Formula & Space group & Case & Functional & Plasma frequency ω$_p$ of the free electrons [eV] \\
\hline
Mn$_3$Al$_2$B$_2$ & Cmmm & - & r²SCAN, from the optical spectrum & 3.27 \\
ScTi2N2 & Immm & - & r²SCAN, from the optical spectrum & 3.98 \\
YMn4Ga4Al4 & I4/mmm & wavelength: 555, thickness: 10 & r²SCAN, from the optical spectrum & 1.63 \\
La$_3$TlO & Pm-3m & - & r²SCAN, from the optical spectrum & 3.83 \\
ZrTi$_3$N & Cmcm & - & r²SCAN, from the optical spectrum & 2.53 \\
Ag$_7$Sn & P-6m2 & wavelength: 633, thickness: 10 & PBEsol, from the optical spectrum & 6.14 \\
B2 LaIn & - & - & r²SCAN, from the optical spectrum & 3.19 \\
Sm3Ge2Si2 & Immm & - & r²SCAN, from the optical spectrum & 3.17 \\